Calculated properties

With DFT (LDA), we obtain for BaMg2O3 (space group Immm) a volume of 12.7 Å³/atom. With PET-OMat-S (machine-learned potential), we obtain for tetragonal CuTa8 (space group I4/mmm) a volume of 17.7 Å³/atom.